Within PBE+D3(BJ), ordered W0.75Mo0.25SSe (Cm) ((100) in-plane biaxial strain of -1.6%) (remark: doubtful) is found to have an electron band mass of 0.48 m_0.

Within rVV10, a nanosheet of MoSe2 is found to have a calculated lowest direct bandgap of 1.389 eV.

Within revPBE, ordered Sn0.5Si0.5O2 (P21) is found to have an electron band mass of 0.64 m_0.

GaAl2As3 (P3m1) (-2.4% biaxial strain in the (0001) plane) was studied in GFN1-xTB (tight binding), where its volume equals 21.7 Å3/atom.

Within DFT (LDA), ordered PbZr0.5Ti0.5O3 (Amm2) (+2% strain along the [010] axis, no transverse cell relaxation) (remark: doubtful) is found to have a hole eff. mass (directional harmonic avg.) of 0.606 m_0.

Within CHGNet 0.3.0 (machine-learned potential), PbZnO2 (P3m1) (at 0.5 GPa) is found to have a volume of 16.7 Å3/atom.

InGaSTe (Fmmm) was studied in optB88-vdW, where its formation energy per atom equals -0.41 eV atom⁻¹.

Within DFT (LDA), TaMoS4 (Cm) ((100) in-plane biaxial strain of +0.75%) is found to have a mean density of states in a window of roughly ±0.2 eV centred on EF of 0.441 states/eV per atom, a ΔE vs. the undeformed cell of 1.618 meV/atom and an average of the two in-plane principal stresses (tension taken as positive) of 2.059 GPa.